DFT results

3C-SiC, iridium-on-carbon substitution (IrC), charge +1, no free-carrier scattering, 1e20 defects/cm³, 300 K, relaxation-time approximation by HSE06 (partly with r2SCAN force constants) + T-matrix and Boltzmann transport (remark: the same calculation in r2SCAN missed its lab check on dopants that give free carriers; the defect's scattering is probably a little low; from a small supercell, whose images affect the defect strongly) -> frequency below which phonons carry 50% of the heat 5.9 THz, phonon mean free path at 50% cumulative thermal conductivity 150 nm
reaction Rh(EtCp)(chd)(g) + 69/2 H2O2(g) → Rh(s) + 13 CO2(g) + 43 H2O(g), chd: 1,3-cyclohexadiene by ωB97M(2) with measured sublimation enthalpies (remark: the same calculation in ωB97M-V missed its lab check) -> reaction enthalpy at 298 K -114.07 eV
layer of adsorbed C5H5 on the Hf/N-terminated HfN(100) slab, 1.03 nm² cell by rev-vdW-DF2 (remark: not checked against measurements; the program warned about an electronic state) -> mean formation energy per adsorbate at 2.9 per nm², against CH4(g) and H2(g) 4.28 eV, mean formation energy per adsorbate at 3.9 per nm², against CH4(g) and H2(g) 4.45 eV
polar o-ZrO2 with 6.25% of the cations replaced by Ge, (111) film at 0% biaxial strain, one quasi-random Zr30Ge2O64 cell, uniform polarization reversal through the tetragonal structure by HSE06 on r2SCAN+rVV10 geometries (remark: not checked against measurements) -> barrier height for polarization switching 17.3 meV per formula unit